Computed values

compound; symmetry; method; remark; bulk modulus [GPa]
Cd8SeS3Te4; No. 156; SevenNet-0 (machine-learned potential); -; 38
Co5PdNi4; No. 156; SevenNet-l3i5 (machine-learned potential); -; 200
Cs5ClBr4; No. 87; DFT (PBEsol); -; 13
Lu6AlGaO12; No. 148; DFT (PBEsol); -; 170
SnGeSeTe; No. 160; DFT-LDA; -; 46
La4PN3; No. 221; PET-OMAD-S (machine-learned potential); -; 141
Cs2Ca2BrCl5; No. 139; PET-OMat-S+D3(BJ) (machine-learned potential); -; 25
Ni2InSb; Pmn21; PET-OMat-S (machine-learned potential); doubtful: it relaxed to a cell whose proportions differ from the given one's by over 8%; 88
Ni3Sn2Bi2; C2/m; PET-OMat-S (machine-learned potential); -; 81
SnHfGeSiO8; No. 6; MACE-MPA-0+D3(BJ) (machine-learned potential); -; 214
TiWC; No. 156; PET-OMAD-S (machine-learned potential); -; 229
RhCoPtAl3; No. 71; PET-OMat-S (machine-learned potential); -; 181